Formula  Space group  Functional  Shear modulus μ [GPa]  Young modulus [GPa]  Poisson ratio  Mass per unit volume [g cm⁻³]  Inverse volume compressibility [GPa]  Ranganathan–Ostoja-Starzewski anisotropy index
tetragonal Sr₈Cr₃RuO₁₆  I422  r2SCAN+U  80.3  201  0.25  5.45  136  0.06